zinc gallium sulfide (ZnGa2S4) in R-3m by PBEsol+D3 (remark: doubtful: it includes the strain energy of another functional's geometry) => formation energy from the elements -0.9 eV atom⁻¹
Al4PN3 in P-43m by DFT-HSE06 (remark: doubtful: the step to a band edge, which was taken from another method's bands, may not hold here) => calculated Eg 0.6 eV
Fe4AsPCl2 in P4mm, ε_biax = +3% in the (001) plane by PBE+D3(BJ) => density of states within about 0.4 eV of the Fermi energy 0.719 states/eV per atom, near-EF spin polarization -14.56 %, largest single-site spin moment (m_max) 2.339 μ_B, average of the two in-plane principal stresses (tension taken as positive) 4.244 GPa
Cs2BiPb3 in R-3m by SevenNet-l3i5 (machine-learned potential) => modulus of rigidity (Hill average) 7.42 GPa, Young's modulus (Voigt–Reuss–Hill average) 20.20 GPa, elastic modulus C11 32.91 GPa, elastic modulus C12 17.98 GPa, elastic modulus C13 19.69 GPa, elastic modulus C33 40.93 GPa